Task: estimate the r2SCAN with HSE06 band edges result for vanadium incorporated on the Bi sublattice in B4 Ba1 Bi2 O10 (P2_1/c) (site 4e at 0.27 0.65 0.63).
Answer: E(+1/+2) - E_VBM 2.10 eV, E_CBM - E(+1/+2) 2.60 eV, E(0/+1) - E_VBM 2.19 eV, E_CBM - E(0/+1) 2.50 eV, E(-1/0) - E_VBM 3.29 eV and E_CBM - E(-1/0) 1.41 eV

Q: What does HSE06 give for interstitial Co in amorphous ZnSnO3 (mean over sites) (remark: this method failed its lab check; a learned potential made the glass; only 2 of 6 sites gave a value)?
A: The E(0/+2) - E_VBM is 3.21 eV and the E_CBM - E(0/+2) is -0.62 eV.

Q: What does DD-RSH-CAM give for P on In's site in In2AsP (I-42d)?
A: The E(+1/+2) - E_VBM is 0.76 eV, the E_CBM - E(+1/+2) is 0.21 eV, the E(0/+1) - E_VBM is 0.91 eV and the E_CBM - E(0/+1) is 0.05 eV.

Task: estimate the r2SCAN with HSE06 band edges result for the point defect W_Ta in orthorhombic zinc tantalate (site 4c at 0 0.44 0.25).
Answer: E(0/+1) - E_VBM 3.75 eV and E_CBM - E(0/+1) 0.90 eV

Task: estimate the DD-RSH-CAM result for Li vacancy in Li2Ba2SbAs (P-6m2) (site 1a at 0 0 0) (remark: further charges may be stable).
Answer: E(-1/0) - E_VBM 0.01 eV and E_CBM - E(-1/0) 1.43 eV

Task: estimate the r2SCAN+rVV10 with HSE06 band edges result for the point defect Mn_V in O9 Se2 V2 (P2_1/c) (site 4e at 0.04 0.17 0.43) (remark: further charges may be stable).
Answer: E(0/+1) - E_VBM 1.02 eV and E_CBM - E(0/+1) 2.28 eV

Task: estimate the DD-RSH-CAM result for the point defect Br_Se in P1 Ru1 Se1 (P2_1/c).
Answer: E(0/+1) - E_VBM 0.17 eV, E_CBM - E(0/+1) 0.46 eV, E(-1/0) - E_VBM 0.44 eV and E_CBM - E(-1/0) 0.19 eV

Task: estimate the HSE06 result for Sn on Bi's site in Bi2OS2 (P4/nmm) (site 2c at 0.25 0.25 0.63).
Answer: E(0/+1) - E_VBM 0.46 eV, E_CBM - E(0/+1) 0.82 eV, E(-1/0) - E_VBM 0.55 eV and E_CBM - E(-1/0) 0.73 eV